First-principles data

Y2CuZn [#123]; r2SCAN; average Bader volume of Y 17.1 Å³; average Bader volume of Cu 25.6 Å³; average Bader volume of Zn 26.9 Å³
Ca3Ga9Al2 [Immm]; r2SCAN; average Bader volume of Ca 14.0 Å³; average Bader volume of Ga 22.1 Å³; average Bader volume of Al 15.7 Å³
Pd6Ge2P [#189]; r2SCAN; average Bader volume of Pd 15.5 Å³; average Bader volume of Ge 13.3 Å³; average Bader volume of P 12.5 Å³
Gd4Hf3O12 [#2]; r2SCAN; average Bader volume of Gd 14.3 Å³; average Bader volume of Hf 10.4 Å³; average Bader volume of O 13.9 Å³
KAu2AsS4 [#23]; r2SCAN+rVV10; average Bader volume of K 22.1 Å³; average Bader volume of Au 27.2 Å³; average Bader volume of As 14.4 Å³; average Bader volume of S 27.6 Å³
NiPt2Ge3 [#12]; r2SCAN; average Bader volume of Ni 12.2 Å³; average Bader volume of Pt 19.9 Å³; average Bader volume of Ge 14.7 Å³
UIr3 [Pm-3m]; r2SCAN; average Bader volume of U 15.5 Å³; average Bader volume of Ir 16.6 Å³
C6H4CuN4O2 [#14]; r2SCAN+rVV10; average Bader volume of Cu 11.2 Å³; average Bader volume of C 9.0 Å³; average Bader volume of O 15.1 Å³; average Bader volume of N 13.7 Å³; average Bader volume of H 6.1 Å³
BaLaAu2Sn2 [#164]; r2SCAN; average Bader volume of Ba 29.4 Å³; average Bader volume of La 22.4 Å³; average Bader volume of Au 30.4 Å³; average Bader volume of Sn 30.9 Å³
Cs3U2O6(AsO4) [C2/c]; r2SCAN; average Bader volume of Cs 37.8 Å³; average Bader volume of U 14.8 Å³; average Bader volume of As 7.8 Å³; average Bader volume of O 17.4 Å³
Sr6SnO8 [#225]; r2SCAN; average Bader volume of Sr 17.4 Å³; average Bader volume of Sn 10.6 Å³; average Bader volume of O 17.6 Å³
C18H16O3 [#4]; r2SCAN+rVV10; average Bader volume of C 10.3 Å³; average Bader volume of H 6.0 Å³; average Bader volume of O 15.6 Å³
C18H13N3O3 [P-1]; r2SCAN+rVV10; average Bader volume of C 10.2 Å³; average Bader volume of H 6.0 Å³; average Bader volume of O 16.7 Å³; average Bader volume of N 12.0 Å³
GdTiGe [#139]; r2SCAN; average Bader volume of Gd 20.3 Å³; average Bader volume of Ti 14.8 Å³; average Bader volume of Ge 29.4 Å³
LaFe2Si [#166]; r2SCAN; average Bader volume of La 24.4 Å³; average Bader volume of Fe 15.9 Å³; average Bader volume of Si 19.3 Å³
Ru5AlSi4 [#123]; r2SCAN; average Bader volume of Ru 16.4 Å³; average Bader volume of Al 4.8 Å³; average Bader volume of Si 9.5 Å³
Sr3Mg2In3 [#71]; r2SCAN; average Bader volume of Sr 22.0 Å³; average Bader volume of Mg 12.7 Å³; average Bader volume of In 49.6 Å³
Sr4Y3F17 [#1]; r2SCAN; average Bader volume of Sr 16.0 Å³; average Bader volume of Y 11.4 Å³; average Bader volume of F 13.3 Å³
Fe4Co [R-3m]; r2SCAN; average Bader volume of Fe 11.4 Å³; average Bader volume of Co 12.0 Å³
C12H16F6N2O4V2 [#2]; r2SCAN+rVV10; average Bader volume of N 13.2 Å³; average Bader volume of H 3.9 Å³; average Bader volume of V 7.2 Å³; average Bader volume of C 10.5 Å³; average Bader volume of O 16.8 Å³; average Bader volume of F 14.8 Å³
Mn5Al2SiB2 [#127]; r2SCAN; average Bader volume of Mn 12.0 Å³; average Bader volume of Al 6.9 Å³; average Bader volume of Si 12.9 Å³; average Bader volume of B 10.2 Å³
Zr2RuPtSb2 [#122]; r2SCAN; average Bader volume of Zr 14.8 Å³; average Bader volume of Ru 22.0 Å³; average Bader volume of Pt 25.1 Å³; average Bader volume of Sb 25.3 Å³
NaZnSb [#129]; r2SCAN; average Bader volume of Na 10.4 Å³; average Bader volume of Zn 17.1 Å³; average Bader volume of Sb 45.1 Å³
Cs2Rb2HgSb2 [R-3m]; r2SCAN+rVV10; average Bader volume of Cs 45.5 Å³; average Bader volume of Rb 35.5 Å³; average Bader volume of Hg 39.9 Å³; average Bader volume of Sb 66.1 Å³
La2CdB10O19 [C2]; r2SCAN; average Bader volume of La 17.9 Å³; average Bader volume of Cd 15.0 Å³; average Bader volume of B 1.3 Å³; average Bader volume of O 13.7 Å³
LiGa(BO3)(OH)·H2O [#9]; r2SCAN+rVV10; average Bader volume of Li 2.9 Å³; average Bader volume of Ga 8.9 Å³; average Bader volume of H 2.0 Å³; average Bader volume of B 1.6 Å³; average Bader volume of O 18.0 Å³
LaCuMnSe3 [P21/m]; r2SCAN; average Bader volume of La 21.8 Å³; average Bader volume of Cu 13.0 Å³; average Bader volume of Mn 12.6 Å³; average Bader volume of Se 29.7 Å³
rock-salt VC [#225]; r2SCAN; average Bader volume of V 7.4 Å³; average Bader volume of C 10.4 Å³
Tl5Te2Cl [#140]; r2SCAN+rVV10; average Bader volume of Tl 29.8 Å³; average Bader volume of Te 37.9 Å³; average Bader volume of Cl 31.5 Å³
C9H16DyNaO9 [#2]; r2SCAN+rVV10; average Bader volume of Na 8.1 Å³; average Bader volume of Dy 12.6 Å³; average Bader volume of H 6.1 Å³; average Bader volume of C 7.9 Å³; average Bader volume of O 15.3 Å³
Sr2Y2Cu2O7 [#46]; r2SCAN+U; average Bader volume of Sr 16.5 Å³; average Bader volume of Y 13.2 Å³; average Bader volume of Cu 9.4 Å³; average Bader volume of O 14.0 Å³
Bi3Se4Br [#12]; r2SCAN+rVV10; average Bader volume of Bi 25.0 Å³; average Bader volume of Se 30.4 Å³; average Bader volume of Br 33.4 Å³